Calculated properties

cubic Ta2WRh (Fm-3m)
functional: PBEsol+DMFT
largest persistent d-electron local moment in the paramagnet: 0.119 μB
max. instantaneous d moment: 1.278 μB
quasiparticle mass enhancement: 1.055

Ti4PtPd (P4/mmm)
functional: r2SCAN
min. optical phonon freq. at Γ (imag. as negative): 92.35 cm^-1